Calculated properties

r2SCAN predicts that a neutral Cu vacancy in Cu3In7 (Im-3m) (40-atom cell, Cu-rich) has a formation energy of 0.03 eV.
HSE06 gives the point defect Al_Si in Ba2Ga3Si (Fmmm) (sublattice concentration 1/4) a substitution energy of 0.47 eV.
PBEsol gives the Ni4ZnAl3 (1 1 0) surface (P4/mmm) (d_slab = 6.1 Å) a density of states within about 0.2 eV of the Fermi level of 0.463 states/eV per atom.
rVV10 gives the point defect In_Cr in L12 CrPt3 (Pm-3m) (sublattice concentration 1/8) (remark: doubtful: it includes the strain energy of another functional's geometry) a substitution energy of -0.31 eV.
r2SCAN predicts that the BaCuBiAs (1 0 0) surface (P4/nmm) (d_slab = 8.7 Å) (remark: doubtful) has a work function of 3.68 eV.
PBEsol gives chalcopyrite CuGaSe2 (I-42d) a lattice constant a of 5.590 Å, a lattice constant c of 11.12 Å, a density of 5.568 g/cm³, a mean distance to the nearest neighbour of 2.402 Å and a shortest distance between two atoms of 2.388 Å. When it is measured, a = 5.614, c = 11.022 Å (chalcopyrite, X-ray diffraction) and the density is 5.45 g/cm³ (chalcopyrite).
PET-OMat-S (machine-learned potential) predicts that Mn2Fe3Ge3 (R-3m) has a formation energy of -0.05 eV/atom.
PBEsol predicts that SmMoO4 (I41/amd) has a volume of 15.5 Å³/atom.
PBEsol gives Ta4Pt4AlIn3 (P-43m) a birefringence (extraordinary less ordinary index) of 0.000.
PBEsol gives the point defect Te_Se in Cd6S5Se (P2/m) (sublattice concentration 1/4) a density of states within about 0.4 eV of the Fermi level of 0.179 states/eV per atom.
HISS predicts that the ThCd2 (11-20) surface (P6/mmm) (d_slab = 7.5 Å) has a theoretical band gap of 0.00 eV.
HISS gives the (100) surface of YZnNiGe2 (I-4m2) (4.0 Å film) (remark: doubtful) a work function of 4.16 eV.
PET-MAD-S 1.6 (machine-learned potential) predicts that the point defect Hf_Ta (next to 4 As and 2 P) in Ta3Nb3AsP5 (P1) (sublattice concentration 1/12) has a substitution energy of -0.72 eV.
HSE06 gives a neutral Ga-on-Y antisite in Y2ScGaN4 (C2/m) (32-atom cell, from the pure elements) (remark: doubtful: it includes the strain energy of another functional's geometry) a formation energy of 3.33 eV.
HSE06 predicts that the SrCuIn3 (1 0 0) surface (I4mm) (d_slab = 4.5 Å) has a density of states within about 0.2 eV of the Fermi level of 0.680 states/eV per atom.
r²SCAN+rVV10 gives IrNiSi (F-43m) a volume of 13.3 Å³/atom.
r2SCAN gives the point defect I_Se (site 4 of 6) in CaAsSe3 (P1) (sublattice concentration 1/18) (remark: doubtful: the cell, or its vacuum, may be too small for this result) a mean distance from the doped site to its 6 nearest neighbours of 3.281 Å.
r²SCAN+rVV10 predicts that the Sc2RhZn (1 1 0) surface (Fm-3m) (d_slab = 9.2 Å) has a work function of 3.71 eV.
r2SCAN gives the point defect Cd_Ga in Mg4RhGa (I4/mcm) (sublattice concentration 1/4) a density of states within about 0.4 eV of the Fermi level of 0.372 states/eV per atom.
r2SCAN predicts that the (100) surface of H2V2O5 (C2/m) (6.0 Å film) has an ionization potential of 5.28 eV.
PBEsol predicts that the (110) surface of FeCoPt4Ni4 (P4mm) (5.6 Å film) has a work function of 5.29 eV.
LDA gives the point defect P_As (4-fold site) in Ca2Cu4GeAs3 (C222) (sublattice concentration 1/9) (remark: doubtful: it includes the strain energy of another functional's geometry) a substitution energy of -0.09 eV.
r2SCAN gives the point defect Va_S⁰ (site 5 of 5) in Zn7S5SeTe (R3m) (periodic cell with 42 atoms) a mean outward shift of the defect site's first shell of neighbours of -0.228 Å and a largest shift of a host atom of 0.691 Å.
r2SCAN predicts that the point defect As_O in 2H-CuAlO2 (sublattice concentration 1/16) has a lattice constant a of 2.865 Å, a lattice constant c of 11.61 Å, a mean distance from the doped site to its 4 nearest neighbours of 2.431 Å and a change in volume per atom of 4.472 %.
r²SCAN-L gives the point defect N_i⁰ in Ir3InAl2 (P4/mmm) (periodic cell with 24 atoms) a density of states within about 0.4 eV of the Fermi level of 0.282 states/eV per atom.
HSE06 gives Al substituting for Bi in rhombohedral Bi (R-3m) (1 in 32) (remark: doubtful) a density of states within about 0.4 eV of the Fermi level of 0.189 states/eV per atom.
PBEsol gives TiNb2Co8Al (Fmm2) a volume of 11.7 Å³/atom.
HSE06 gives the Pd4Au3 (0 1 0) surface (Immm) (d_slab = 5.9 Å) a work function of 5.19 eV.
LDA predicts that MnSeO4 (Cmcm) (remark: doubtful: it includes the strain energy of another functional's geometry) has a formation energy of -1.03 eV/atom.
vdW-DF2 gives Hf2Ti3Al2C3 (R-3m) a density of states within about 0.4 eV of the Fermi level of 0.350 states/eV per atom.
LDA predicts that a thin (001)-oriented layer of SrIrIn2 (roughly 8 Å in thickness, outermost In sites occupied by Ga) has a density of states within about 0.2 eV of the Fermi level of 0.456 states/eV per atom.
r²SCAN+D3(BJ)-ATM predicts that As substituting for O (next to 1 Ti) in Ruddlesden-Popper Sr2TiO4 (I4/mmm) (1 in 20) has a net spin moment of the cell of 1 μB and a largest spin moment on one atom of 0.448 μB.